kaliochalcite (KCu2H3S2O10) / HSE06 / calculated electronic band gap: 4.2 eV
Cd2AsSe4F [P1] / r2SCAN+rVV10 / calculated electronic band gap: 0.0 eV